crystal & symmetry & system & functional & remark & result \\
\hline
amorphous In-Ga-Zn-O (In:Ga:Zn = 1:1:4) & - & In atom (with a share of the trapped electrons; neighbours O at 2.17, 2.28, 2.29 and 2.44 Å; H at 2.02 Å; nearest metal In at 2.80 Å; 2.02 Å from the defect) at an O vacancy with one H 3.6 Å away (charge -1; as H on metal; the missing O was bonded to 2 In and 2 Zn; the metals nearest to the vacant site are In at 1.8 Å, In at 2.1 Å, Zn at 2.3 Å, Zn at 2.4 Å and In at 3.5 Å) & r²SCAN ΔSCF & not checked against measurements; a learned potential made the glass; it may ionize in a larger cell; metals trap two of the electrons, and in HSE06 such forms are almost never as stable as charge +1; without the cell's charged background, about 0.2 eV higher per unit of positive charge & In 3d binding energy relative to the average for indium in the defect-free film -0.65 eV \\
Ni$_{2}$Al$_{3}$ & P$\bar{3}$m1, No. 164 & free-standing 0.74 nm diameter [10-10] nanowire, 22 atoms per unit cell, composition Al$_{14}$Ni$_{8}$ & PBEsol on rescaled r²SCAN geometries & this method missed its lab check on elements' work functions; partly reconstructed from the ideal cut; a lower structure may have been missed; counted from a Fermi level inside its gap & work function 4.34 eV \\
aqueous-phase scission of the aluminum–phosphorus bond in Al(OH)$_{2}$(H$_{2}$O)-PH$_{2}$ (a molecular model for AlP) by HCl & - & route starting with metal binding of the new group, in 1 M pre-associated etchant with 3 extra explicit solvent waters & r²SCAN-D4/SMD//B3LYP-D4 & this method missed its lab check; the change with temperature is unreliable; the metal has fewer neighbors than in many solids, so may react far more easily than its film; the metal may hold too few waters; ωB97M-V's barriers on metals are below measured ones & log10 of the Eyring rate constant per bond (s⁻¹) at 80 °C and 1 M preassociated etchant 8.3 \\
2×1-reconstructed Ge(001), otherwise Cl-terminated & - & reaction SiH3Cl(g) → SiH3* + Cl* (dissociative adsorption) at the two atoms of one dimer (bare Ge and bare Ge), in-plane supercell area 2.56 nm² & r²SCAN+rVV10 & - & new Si-Ge bond length in the product 2.40 angstrom; new Cl-Ge bond length in the product 2.17 angstrom \\
layered hexagonal (held flat) ZnS with Ca on 25% of the cation sites & - & stress-free, one quasi-random Zn36Ca12S48 cell & LDA & not checked against measurements & energy relative to the wurtzite phase 198.6 meV per formula unit \\
NH$_{2}$O⁻-mediated Si–Ge bond scission in the SiGe model cluster SiH(OH)$_{2}$-GeH$_{3}$ in water & - & 3 extra explicit H2O, [etchant] = 1 M, associative pathway & PBE0-D3(BJ)/SMD//B3LYP-D4 & this method missed its lab check; the change with temperature is unreliable; ωB97M-V's barriers for Ge and SiGe are far above those from measured etch rates & per-bond log10 TST rate (rate in s⁻¹) for 1 M etchant at T = 80 °C 5.8 \\
c-boron nitride & - & complex formed by a carbon-for-nitrogen substitution and a carbon-for-nitrogen substitution, most stable configuration of each charge state & HSE06 & not checked against measurements & lowest eigenvalue of the elastic dipole tensor in charge state 0 (positive for lattice expansion) -9.8 eV; middle principal value of the elastic dipole tensor P$_{ij}$ at q = 0 (positive = expands the crystal) 15.0 eV; elastic dipole tensor, max. principal value (q = 0, > 0 for expansion) 21.0 eV \\
HfSiO$_{4}$ in non-crystalline form & - & reaction Hf-O + HBr → Hf-Br + H-O of one molecule with one Hf-O bond, minimum over the sampled bonds of this type & r²SCAN+rVV10 & this method missed its lab check on reaction energies; a learned potential made the glass; the search is unsure in glasses with a metal; the attacked bond doesn't fully break & ΔE$_{r}$ with respect to the isolated gas molecule and the empty glass host (exothermic if < 0) -1.38 eV \\
transition state of the gas-phase reaction MoCp2 + SiH3NHSiH3 → MoH(N(SiH3)2)Cp2 & - & singlet path; second reactant: a molecular model of an imide bridge; surface modeled: silicon nitride & ωB97X-D3(BJ) & - & imaginary-mode wavenumber (magnitude) 1136 cm^-1; Mo–Si bond length (additional bond between the reactants) 3.09 angstrom; Mayer bond order of the extra molybdenum–silicon bond connecting the two reactant fragments 0.15; Hirshfeld group charge Q of the atoms originating from the first reactant 0.24 e \\
gallium monophosphide (GaP) & - & diffusion of interstitial cobalt, path: the lowest for long-range travel, charge +1 & PBEsol & not checked against measurements & migration energy ΔE$_{m}$ 0.49 eV \\
hydroxylated β-Ga$_{2}$O$_{3}$(010) with a terminal-OH coverage of 5.8 per nm² and a bridging-OH coverage of 5.8 per nm² & - & reaction O-SnMe(NMe2)2* + H2O → O-SnMe(NMe2)(OH)* + HNMe2 (co-reactant's ligand exchange; following O-H* + SnMe(NMe2)3 → O-SnMe(NMe2)2* + HNMe2; the grafted Sn is bonded to one O and one OH of the surface), in-plane supercell area 1.37 nm² & r²SCAN+rVV10 & not checked against measurements & ΔE$_{ads}$ before reaction (negative if bound) -0.88 eV; E(separated products) − E(separated reactants) -0.87 eV; best-site reaction energy including product desorption, from separated reactants to separated products (best of the sites found) -0.99 eV; product-complex energy relative to the separated reactants (products adsorbed, not yet desorbed) -0.71 eV \\
nickel monosilicide (NiSi) & Pnma, No. 62 & Ge-C pair (Ge on Si's site and C off-centre on a vacant Ni site), MnP structure, 96-atom host supercell & RPBE on rescaled r²SCAN geometries & not checked against measurements; may include binding to the vacancy beside C & E$_{b}$ of the most stable configuration found (E$_{b}$ > 0 for attraction) 0.150 eV \\